DFT results

crystal & space group & system & functional & remark & result & measured \\
\hline
SnGeSi2O8 & C2 & - & PBEsol & - & longitudinal acoustic velocity (polycrystalline average) 3.537 km/s; polycrystalline transverse sound velocity 2.522 km/s; Θ$_{D}$ (elastic) 327.1 K & - \\
Ti$_{3}$Co$_{2}$NiGeSi$_{2}$ & Pm & - & PBEsol & - & average distance between Co and its 12 nearest neighbours 2.611 Å; average distance between Ni and its 12 nearest neighbours 2.627 Å & - \\
PdNiSi2 & Pmn21 & (100) surface, 8.5 Å film & r2SCAN+rVV10 & - & E$_{vac}$ − E$_{F}$ 4.85 eV & - \\
CuGaS2 & P3m1 & (11-20) surface, 7.5 Å film & LDA & - & ionization energy 5.49 eV & - \\
Fe$_{3}$InC & Pm-3m & - & SevenNet-l3i5 (machine-learned potential) & - & longitudinal acoustic velocity (polycrystalline average) 6.221 km/s; polycrystalline transverse sound velocity 2.500 km/s; Θ$_{D}$ (elastic) 373.1 K & - \\
Ba$_{4}$ZrTiSn$_{2}$O$_{12}$ & I4/mmm & - & rigid-ion Morse (force field) & - & cell volume per atom 13.9 Å³/atom & - \\
Bi$_{4}$Sb$_{2}$Te$_{9}$ & - & Ti incorporated on the Sb sublattice (TiSb) in a sheet, substituted fraction x = 1/4 & PBEsol & doubtful & E$_{vac}$ − E$_{F}$ 4.26 eV & - \\
Tl$_{3}$SbS$_{3}$ & R3m & Te incorporated on the S sublattice (TeS), substituted fraction x = 1/12 & LDA & doubtful: it includes the strain energy of another functional's geometry & substitution energy 0.72 eV & - \\
Hf$_{3}$SeS$_{5}$ & P31m & - & MS2 & - & harmonic mean of the directional hole effective masses 0.598 mₑ & - \\
YNi2Ge2 & I4/mmm & (100) surface, 4.1 Å film & PBE & - & surface energy γ 1.34 J m⁻² & - \\
GeSi2 & C2/m & neutral Ge vacancy (next to 3 Ge and 1 Si), 72-atom cell, Ge-rich & r²SCAN & doubtful & formation energy 2.94 eV & - \\
PbSi$_{3}$CGe$_{3}$ & Cm & (010) facet, 3.8 Å thick film & LDA & - & E$_{vac}$ − E$_{F}$ 5.07 eV & - \\
AuGaO$_{3}$ & Cc & (010) facet, 6.3 Å thick film & PBEsol & - & average nearest-neighbor distance ⟨d$_{NN}$⟩ 1.883 Å; slab thickness between the outermost nuclei 4.881 Å; minimum interatomic distance 1.793 Å & - \\
LaLuS$_{3}$ & P2$_{1}$/m & (100) facet, 20.6 Å thick film & PBE & - & ionization energy 5.58 eV & - \\
TaMoN$_{2}$ & Imm2 & (100) facet, 5.8 Å thick film & PBEsol & - & average nearest-neighbor distance ⟨d$_{NN}$⟩ 2.056 Å; slab thickness between the outermost nuclei 4.087 Å; minimum interatomic distance 2.002 Å & - \\
wurtzite indium(III) antimonide & - & (11-20) facet, 4.7 Å thick film & HSE06 & - & ionization energy 5.40 eV & InSb (F-43m): ionisation energy 4.77 eV \\